Task: estimate the r²SCAN result for Ba3Pt3Ga in C2/m.
Answer: mean Bader basin volume (Ba) 28.1 Å³, mean Bader basin volume (Pt) 32.5 Å³ and mean Bader basin volume (Ga) 17.1 Å³

Task: estimate the r²SCAN result for Na4P4O8N4H4·2H2O in C2/c.
Answer: mean Bader charge (Na) 0.90 e, mean Bader charge (P) 3.77 e, mean Bader charge (O) -1.52 e, mean Bader charge (N) -1.98 e and mean Bader charge (H) 0.55 e

Q: What does GW (G₀W₀@r2SCAN) give for Ba3P6O6N8 in P-3?
A: The theoretical band gap is 7.0 eV.

Q: What does r²SCAN give for RhPdIn2 in P4/mmm?
A: The states at the Fermi level is 0.49 per eV per atom.

Q: What does r²SCAN give for Sc3CuSe in C2/m?
A: The plasma frequency is 1.72 eV, the rms Fermi velocity is 2.19 ×10⁵ m/s, the resistivity times mean free path is 38.8 ×10⁻¹⁶ Ω m², the lowest plasma frequency is 1.16 eV, the highest plasma frequency is 2.42 eV and the resistivity times mean free path along best axis is 21.1 ×10⁻¹⁶ Ω m².

Task: estimate the r²SCAN result for Sc2AgGa9 in P4/mmm.
Answer: field gradient Vzz (Sc) -0.17 ×10²¹ V/m², field gradient's asymmetry (Sc) 0.00, quadrupole coupling size (Sc) 0.918 MHz, highest NQR line (Sc) 0.197 MHz, field gradient Vzz (Ag) 1.40 ×10²¹ V/m² and field gradient's asymmetry (Ag) 0.00

Task: estimate the r²SCAN result for SrCa3Rh in Pm-3m.
Answer: interband ε2 (0.5 eV) 27, interband ε2 (0.75 eV) 25, interband ε2 (1 eV) 25, interband ε2 (1.25 eV) 18, interband ε2 (1.5 eV) 15 and interband ε2 (2 eV) 9.2

Q: What does r2SCAN+U give for Ba3FeSbO7 in I4mm?
A: The electrons per atom (filled shells, Sb 5p) is 1.1, the band centre from the valence band top (filled shells, Sb 5p) is -5.87 eV, the electrons per atom (filled shells, O 2p) is 5.2 and the band centre from the valence band top (filled shells, O 2p) is -2.62 eV.

Q: What does r²SCAN give for RbZn2SbH2 in Cmcm?
A: The volume is 23 Å³ per atom.

Q: What does r2SCAN+U+rVV10 give for K3Tl3CrBr8 in C2/m?
A: The volume is 36 Å³ per atom.

Task: estimate the r²SCAN result for Ba3SrAm2Ir2O12 in P-4.
Answer: electrons per atom (filled shells, Ir 5d) 6.5, band centre from the Fermi level (filled shells, Ir 5d) -4.02 eV, electrons per atom (filled shells, O 2p) 4.9 and band centre from the Fermi level (filled shells, O 2p) -3.96 eV

Task: estimate the r²SCAN result for Ti3Ta2Co2 in C2/m (remark: metallic, and in good metals electrons carry most of the heat).
Answer: bulk over shear modulus 3.40, longitudinal sound speed 4.86 km/s, transverse sound speed 2.23 km/s, mean sound speed 2.52 km/s, Debye temperature 302 K and minimum lattice thermal conductivity 0.84 W/(m K)

Q: What does r2SCAN+rVV10 give for C14H17N3O4S in P-1?
A: The formation energy is -0.2 eV per atom.

Task: estimate the r²SCAN result for Ti2CoAg in P4/mmm.
Answer: magnetisation 0.39 T and spin polarisation at Fermi level 40 %

Q: What does r²SCAN give for Hf4CuSi in P4/mcc?
A: The colour CIELAB (L*) is 78, the colour CIELAB (a*) is 0.00, the colour CIELAB (b*) is 6 and the colour CIELAB (C*) is 6.

Q: What does r²SCAN give for Pd14SnTe in P4/mmm?
A: The electrons per atom (filled shells, Te 5s) is 1.7, the band centre from the Fermi level (filled shells, Te 5s) is -12.62 eV, the electrons per atom (filled shells, Te 5p) is 3.7 and the band centre from the Fermi level (filled shells, Te 5p) is -5.63 eV.

Q: What does r²SCAN give for VMo in Cmmm?
A: The resistivity times mean free path along worst axis is 6.65 ×10⁻¹⁶ Ω m².

Task: estimate the r²SCAN result for Y3CoCu in C2/m.
Answer: states at the Fermi level per eV per atom of its element (Y 4d) 0.91, states at the Fermi level per eV per atom of its element (Co 3d) 0.68 and states at the Fermi level per eV per atom of its element (Cu 3d) 0.072

Q: What does r²SCAN give for GdAl in Pbcm?
A: The plasma frequency is 2.06 eV, the rms Fermi velocity is 2.58 ×10⁵ m/s, the resistivity times mean free path is 33.0 ×10⁻¹⁶ Ω m², the lowest plasma frequency is 1.50 eV, the highest plasma frequency is 2.80 eV and the resistivity times mean free path along best axis is 19.2 ×10⁻¹⁶ Ω m².

Q: What does r²SCAN give for CaZr2Pd9 in P4/mmm?
A: The formation energy is -0.8 eV per atom.

Task: estimate the r²SCAN result for K2EuBe2F8 in R-3m.
Answer: magnetisation 0.48 T

Q: What does r2SCAN+U shifted to the HSE06 gap give for Bi2V3(PO4)6 in P1?
A: The refractive index at long wavelengths is 1.98, the electronic permittivity is 3.93, the refractive index at 589 nm is 2.05, the birefringence at long wavelengths is 0.078, the birefringence at 589 nm is 0.207 and the onset of direct absorption at 1 per μm is 1.98 eV.

Q: What does HSE give for CsLiHg2Br6 in R-3?
A: The theoretical band gap is 3.2 eV.

Q: What does r²SCAN give for LaNiZnGa2 in Imm2 (remark: metallic, and in good metals electrons carry most of the heat)?
A: The bulk over shear modulus is 2.25, the longitudinal sound speed is 4.47 km/s, the transverse sound speed is 2.36 km/s, the mean sound speed is 2.64 km/s, the Debye temperature is 296 K and the minimum lattice thermal conductivity is 0.73 W/(m K).